Computed values

At the r²SCAN+rVV10 level, monoclinic (P21/c) HfO2 with Cd on 6.25% of the cation sites and compensating vacancies on 3.12% of the O sites (stress-free, one quasi-random Hf30Cd2O62 cell) shows a density of 9.870 g/cm³ and an effective polar phonon frequency of 340 cm-1. According to GGA-PBEsol, amorphous Ru35Si65 (melt-quenched) (remark: a learned potential made the glass) has a density of 6.32 g/cm³.